[HSE06-D3(BJ)//r2SCAN+rVV10] a-SiO2 (4.1 OH/nm²), MoO2Cl2 adsorbed on a full inhibitor layer of phenylphosphonic acid (bound by PhPO3H2 + OH* → PC6H6O3* + H2O; 3.4 per nm²), less one molecule per cell,, 1.45 nm² cell (remark: not checked against measurements; one patch of a glass that a learned potential made; the slab has a lower form): energy change on adsorption of the intact molecule (negative if bound) = -1.53 eV
[optB88-vdW//r2SCAN+rVV10] bare Ru(0001), tricarbonyl(trimethylenemethane)ruthenium adsorbed on a full inhibitor layer of p-toluidine (bound by toluidine → C7H8N* + ½ H2; 1.9 per nm²), less one molecule per cell,, 1.57 nm² cell (remark: not checked against measurements): energy change on adsorption of the intact molecule (negative if bound) = -3.20 eV
[optB88-vdW//r2SCAN+rVV10] bare amorphous HfO2, tetrakis(dimethylamido)hafnium adsorbed on a full inhibitor layer of aniline (bound by aniline → C6H6N* + H*; 1.7 per nm²), less one molecule per cell,, 1.19 nm² cell (remark: not checked against measurements; one patch of a glass that a learned potential made; the reference layer relaxed to a lower form): energy change on adsorption of the intact molecule (negative if bound) = -2.99 eV
[rev-vdW-DF2//r2SCAN+rVV10] bare TiN(100) slab, RuO4 adsorbed on a full inhibitor layer of benzaldehyde (bound by benzaldehyde → benzaldehyde*; 2.2 per nm²), 1.78 nm² cell (remark: not checked against measurements; its electronic state is in doubt): energy change on adsorption of the intact molecule (negative if bound) = -5.41 eV
[r2SCAN+rVV10] clean (110) facet of W, tris(dimethylamino)silane adsorbed on a full inhibitor layer of butanethiol (bound by BuSH → C4H9S* + ½ H2; 6.1 per nm²), 1.48 nm² cell (remark: not checked against measurements): energy change on adsorption of the intact molecule (negative if bound) = -0.45 eV
[optB88-vdW//r2SCAN+rVV10] clean (111) facet of Cu, tricarbonyl(1,3-cyclohexadiene)ruthenium adsorbed on a full inhibitor layer of aniline (bound by aniline → C6H6N* + ½ H2; 5.4 per nm²), less one molecule per cell,, 1.48 nm² cell (remark: not checked against measurements): energy change on adsorption of the intact molecule (negative if bound) = -0.66 eV